Simulation summary

r²SCAN gives Mg2CuSn [P21/m] a formation energy from the elements of -0.10 eV per atom.
r²SCAN predicts that Rh3BSb [P-1] has a formation energy from the elements of -0.41 eV per atom.
r²SCAN gives EuCO2Cl [C2/m] a formation energy from the elements of -2.21 eV per atom.
r²SCAN+rVV10 predicts that RbGeVTe3 [P21/m] has a formation energy from the elements of -0.61 eV per atom.